Crystal, Space group, Case, Functional, Remark, Result
InGa3Al3As7, "R3m, rhombohedral", "neutral As_{Al} defect (site 3 of 3), 42-atom cell, chemical potentials of the pure elements", LDA, doubtful: it includes the strain energy of another functional's geometry, defect formation energy 2.23 eV
In2Ga5As2Sb5, "Imm2, orthorhombic", -, HSE12s+SOC, -, theoretical widest band gap in the vicinity of the Fermi level 0.208 eV; theoretical HOMO-LUMO gap 0.208 eV
MgZrPtAg, "F-43m, cubic", "Ta_{Zr} defect, substituted fraction x = 1/8", r²SCAN+SOC, doubtful: it includes the strain energy of another functional's geometry, ΔE_sub 1.37 eV
MnFe4CoNi2, P2/m, "neutral Fe vacancy (next to 2 Co, 4 Fe, 2 Mn and 4 Ni), 32-atom cell, from the pure elements", PBEsol, doubtful, defect formation energy 2.16 eV